WC predicts that a (100) slab of TlSbO4 (space group Cmmm) (10.3 Å thick film) (remark: doubtful: it includes the strain energy of another functional's geometry) has an E_surf of 1.62 J m⁻².